{"formula": "Q³ α-cristobalite SiO₂(101) surface (4.9 SiOH nm⁻²)", "case": "band of the bend of OH bonded to Si (mixed with the Si-O stretch of OH bonded to Si; motion of the slab's own bonds; 3 modes per cell) at the reacting site after the step O-H* + HfI4 → O-HfI3* + HI, A_cell = 1.6 nm²", "xc": "r2SCAN+rVV10", "remark": "such values missed their lab check in r2SCAN+rVV10; the product may have lower forms; less sure, as it couples to atoms that were held", "harmonic wavenumber of the lowest mode in the band [cm⁻¹]": 865, "upper end of the band's harmonic frequency range [cm⁻¹]": 882, "harmonic frequency (E ⊥ surface) [cm⁻¹]": 880, "harmonic frequency ω as probed by a surface-parallel IR field [cm⁻¹]": 870}